Calculated properties

An O atom (neighbours Ga at 1.80 Å (which has 2 O), Ga at 1.86 Å (4 O), Zn at 2.04 Å (4 O); 3.03 Å from the defect) at an O vacancy holding one H (charge 0; as H on metal; the missing O was bonded to 2 Ga and 1 Zn; nearest metals Ga at 2.1 Å, Ga at 2.5 Å, Zn at 2.7 Å, Ga at 3.4 Å and In at 3.4 Å) in low-density amorphous InGaZnO$_4$ (5.24 g/cm³) was studied in LAK on r2SCAN geometries (remark: a learned potential made the glass; this form is never the stable one in HSE06), where its spin-up minus spin-down s-electron count in the atomic PAW sphere equals 0.006 electrons and its p-electron spin moment of the atom within its PAW sphere equals 0.083 electrons.